Calculated properties

Q: What does HSE06 (relaxed in HSE06) give for an O vacancy holding two H in amorphous InGaZnO4 (remark: a learned potential made the glass; not checked against measurements; a larger cell would probably lower r2SCAN's barrier at some sites)?
A: The σ over sites of the lowest single-step Ea (2 M–H → H2, q = 0) is 0.17 eV.

Q: What does hybrid DFT (HSE06) give for the zirconium-vacancy pair (ZrHf–VO) in monoclinic HfO2 in P2_1/c (on the O site with 3 Hf neighbours at a mean 2.08 Å, net spin 0 μB at charge +2 and 1 μB at charge +1) (remark: such values missed their lab check)?
A: The Franck–Condon relaxation energy in charge state +2 after a vertical transition from charge state +1 is 1.22 eV, the Huang–Rhys factor in charge state +2, starting from the geometry of charge state +1 is 37, the effective phonon energy at charge +2, +2/+1 configuration coordinate is 27 meV, the Franck–Condon relaxation energy in charge state +1 after a vertical transition from charge state +2 is 1.20 eV, the Huang–Rhys factor in charge state +1, starting from the geometry of charge state +2 is 36 and the effective phonon energy at charge +1, +2/+1 configuration coordinate is 28 meV.